{"compound": "indium(III) arsenate", "space_group": "#14", "method": "PBEsol0", "theoretical minimum vertical band gap [eV]": 3.058}
{"compound": "Zn4CdS2Se3", "space_group": "#44", "system": "(100) plane strained biaxially by -2%", "method": "HSE06", "theoretical minimum vertical band gap [eV]": 2.342, "hole effective mass m_h* harmonically averaged over directions [m0]": 0.347, "energy relative to the unstrained structure [meV atom⁻¹]": 6.840, "average in-plane normal stress (+ tensile, − compressive) [GPa]": -2.409}
{"compound": "Ta2SrSb2O11", "space_group": "#8", "method": "PBEsol+U", "theoretical minimum vertical band gap [eV]": 2.076}
{"compound": "niobium trisulphide-I", "system": "shear strain of +1.5% between the [100] and [010] directions", "observed": "unstrained NbS3 (type II, P21/m): band gap = 0.38 eV (Peierls (CDW) gap 2Δ, below the Peierls transition, resistivity)", "method": "LDA", "theoretical minimum vertical band gap [eV]": 0.622}
{"compound": "bismuth fluoride", "space_group": "#194", "system": "under 2.5 GPa pressure", "method": "HSE06", "theoretical minimum vertical band gap [eV]": 6.872, "median photon energy hν for optical transitions [eV]": 9.609}
{"compound": "GeCl2F3I", "space_group": "#64", "system": "under 0.5 GPa pressure", "method": "r²SCAN+D3(BJ)", "theoretical minimum vertical band gap [eV]": 2.518}
{"compound": "BeHg2STe2", "space_group": "#119", "method": "HSE12", "theoretical minimum vertical band gap [eV]": 1.169}
{"compound": "PbCa2I6", "space_group": "#162", "method": "HSE06+D3", "theoretical minimum vertical band gap [eV]": 4.112, "G_Hill [GPa]": 5.35, "aggregate Young's modulus Y (VRH) [GPa]": 13.56, "C11 [GPa]": 27.96, "C12 [GPa]": 7.59, "C13 [GPa]": 4.41}
{"compound": "SnGeSi4N8", "space_group": "Pm", "system": "+0.5% uniaxial strain along [100]", "method": "HSE06@PBE", "theoretical minimum vertical band gap [eV]": 4.343}
{"compound": "ZnMgLi2Na2Te4", "space_group": "#8", "system": "ε_[010] = +3.6%, uniaxial", "method": "HSE06", "theoretical minimum vertical band gap [eV]": 1.864, "hole effective mass m_h* harmonically averaged over directions [m0]": 0.543, "energy relative to the unstrained structure [meV atom⁻¹]": 4.574, "longitudinal stress in uniaxial tension (+) or compression (−) [GPa]": 1.476}
{"compound": "Sr2NaKCl6", "space_group": "#146", "system": "(10-10) plane strained biaxially by -1.6%", "method": "mBJ", "theoretical minimum vertical band gap [eV]": 8.090}
{"compound": "orthorhombic bismuth triselenide", "system": "(001) plane strained biaxially by +0.75%", "observed": "unstrained Bi2Se3 (tetradymite, R-3m): band gap = 0.27 eV (298 K)", "method": "GW (G0W0@r²SCAN)", "theoretical minimum vertical band gap [eV]": 1.433}
{"compound": "AlBN2", "space_group": "#25", "system": "under 6 GPa pressure", "method": "r²SCAN+rVV10", "theoretical minimum vertical band gap [eV]": 3.449}
{"compound": "Zr5SSe9", "space_group": "#156", "system": "under 4.5 GPa pressure", "method": "r²SCAN+D3(BJ)", "remark": "doubtful: the gap is so narrow that the bands may be crossed or inverted", "theoretical minimum vertical band gap [eV]": 0.858}
{"compound": "Sc4ZnAs4S", "space_group": "#160", "system": "ε_[11-20] = -0.5%, uniaxial", "method": "HSE06", "theoretical minimum vertical band gap [eV]": 1.988}
{"compound": "Pb4CdSeTe4", "space_group": "#44", "method": "HSE06", "theoretical minimum vertical band gap [eV]": 1.424}
{"compound": "15R-zinc(II) sulfide", "observed": "ZnS (sphalerite, F-43m): band gap = 3.6 eV (at Γ)", "method": "TPSS", "theoretical minimum vertical band gap [eV]": 2.370}
{"compound": "As2SSe2", "space_group": "#166", "system": "ε_[11-20] = -1.2%, uniaxial", "method": "HSE06+D3", "theoretical minimum vertical band gap [eV]": 0.962, "energy relative to the unstrained structure [meV atom⁻¹]": 1.210, "longitudinal stress in uniaxial tension (+) or compression (−) [GPa]": -1.444}
{"compound": "CdZn7Te8", "space_group": "P3m1", "method": "HSE06", "theoretical minimum vertical band gap [eV]": 1.875}
{"compound": "Ca4Sr2SeTe5", "space_group": "#12", "system": "+2% axial strain along [010] at fixed cross-section", "method": "HSE06", "theoretical minimum vertical band gap [eV]": 2.989, "hole effective mass m_h* harmonically averaged over directions [m0]": 0.368, "energy relative to the unstrained structure [meV atom⁻¹]": 2.648, "longitudinal stress in uniaxial tension (+) or compression (−) [GPa]": 1.325}
{"compound": "silver tetrathioarsenate", "space_group": "#31", "system": "under 1.5 GPa pressure", "method": "SCAN+rVV10", "theoretical minimum vertical band gap [eV]": 0.844}
{"compound": "Bi4SSeTe4", "space_group": "#160", "system": "ε_[11-20] = -2%, uniaxial", "method": "LDA", "theoretical minimum vertical band gap [eV]": 0.202}
{"compound": "sulphur", "space_group": "#15", "method": "M05", "theoretical minimum vertical band gap [eV]": 3.684}
{"compound": "AlInTe2", "space_group": "#8", "method": "HSE06", "theoretical minimum vertical band gap [eV]": 1.004}
{"compound": "NiCs2BrCl5", "space_group": "#107", "method": "sX-LDA", "theoretical minimum vertical band gap [eV]": 1.587}
{"compound": "Cs2Sc2As2O", "space_group": "I4/mmm", "method": "HSE06", "theoretical minimum vertical band gap [eV]": 0.956}
{"compound": "Nb3TaGa4O16", "space_group": "#5", "system": "ε_[001] = -2.4%, uniaxial", "method": "HSE06", "theoretical minimum vertical band gap [eV]": 4.962, "energy relative to the unstrained structure [meV atom⁻¹]": 5.774, "longitudinal stress in uniaxial tension (+) or compression (−) [GPa]": -7.056}
{"compound": "SbAlCl6", "space_group": "#12", "method": "TASK", "theoretical minimum vertical band gap [eV]": 4.700}
{"compound": "AlGa2PSe3", "space_group": "#8", "system": "at the lattice parameters of Ga2AlAsSe3", "method": "HSE06", "theoretical minimum vertical band gap [eV]": 1.344}
{"compound": "Ca2SiTe4", "space_group": "#11", "method": "HSE06", "theoretical minimum vertical band gap [eV]": 1.227}
{"compound": "C20H8S2", "space_group": "#14", "system": "under 6 GPa pressure", "method": "HSE06+D3", "theoretical minimum vertical band gap [eV]": 2.548}
{"compound": "ZnHg3S2Se2", "space_group": "#35", "system": "ε_[100] = -2%, uniaxial", "method": "r²SCAN", "remark": "doubtful: the gap is so narrow that the bands may be crossed or inverted", "theoretical minimum vertical band gap [eV]": 0.052}